1. NbWMo₂Te₈ (Pm), Sb atom occupying a Te lattice site (site 7 of 8), sublattice concentration 1/32: HSE06+D3(BJ) density of states within about 0.4 eV of the Fermi level 0.240 states/eV per atom